Computed values

wurtzite InAs (P63mc); GGA-PBEsol; bulk modulus 55 GPa [measured: InAs (F-43m): bulk modulus = 61 GPa]
MgCu2SnSe4 (No. 31); GGA-PBEsol; bulk modulus 60 GPa
Ag2Ga2GeO6 (No. 12); MACE-MPA-0 (machine-learned potential); bulk modulus 107 GPa
niobium disulphide (No. 8); r2SCAN+D3(BJ); bulk modulus 53 GPa [measured: NbS2 (phase not stated): bulk modulus = 57 GPa]
PtCu4 (I4/m); GGA-PBEsol; bulk modulus 191 GPa
Fe3CoNi6 (No. 11); GGA-PBEsol; bulk modulus 221 GPa
Cu2P (No. 129); GGA-PBEsol; bulk modulus 142 GPa
Cs2TaBr6 (No. 164); PET-OMat-S (machine-learned potential); bulk modulus 6 GPa
AuAg4Sn (Amm2); GGA-PBEsol; bulk modulus 110 GPa
RhIr3 (No. 69); MACE-MPA-0 (machine-learned potential); bulk modulus 406 GPa
InAlPSb (No. 156); HSE; bulk modulus 59 GPa
ZrTl2Ga (No. 69); r²SCAN; bulk modulus 80 GPa
MgZnSi2O6 (No. 15); GGA-PBEsol; bulk modulus 93 GPa
Zr5Ga3 (No. 140); PET-OMAD-S (machine-learned potential); bulk modulus 103 GPa
YAl2InN4 (P2/m); GGA-PBEsol; bulk modulus 205 GPa
Ga3Al2AsP3Sb (C2); MACE-MPA-0+D3(BJ) (machine-learned potential); bulk modulus 82 GPa
In5Ga3Se8 (No. 6); HSE06+D3(BJ); bulk modulus 34 GPa
Nb2RhAl3 (No. 194); r²SCAN; bulk modulus 175 GPa
CoAgCu (No. 12); MACE-MPA-0 (machine-learned potential); bulk modulus 119 GPa
LaPt4Zn2Al (No. 166); GGA-PBEsol; bulk modulus 138 GPa
Sr4Ru2CoNiSi4 (No. 121); r²SCAN; bulk modulus 39 GPa
HfTiZnGa (No. 119); PET-OMAD-S (machine-learned potential); bulk modulus 115 GPa
Se3S5 (P1); r2SCAN+D3(BJ); bulk modulus 14 GPa
PdCo3SiGe3 (No. 8); GGA-PBEsol; bulk modulus 169 GPa
PbBi2O6 (No. 162); optB88-vdW; bulk modulus 78 GPa
Na3CrO4 (No. 121); PET-OMat-S (machine-learned potential); bulk modulus 47 GPa
MgCd3Te3Se (R3m); MACE-MPA-0+D3(BJ) (machine-learned potential); bulk modulus 40 GPa
Ti2TaMo3 (No. 99); EAM (force field); bulk modulus 189 GPa
Fe2Ir3Zn (No. 123); PET-OMat-S (machine-learned potential); bulk modulus 177 GPa
Hf3CdHg2Ga6 (C2/m); MACE-MPA-0 (machine-learned potential); bulk modulus 98 GPa
Zr8OsRu (No. 2); GGA-PBEsol; bulk modulus 121 GPa
Cs5AuAsP (R3m); r²SCAN; bulk modulus 18 GPa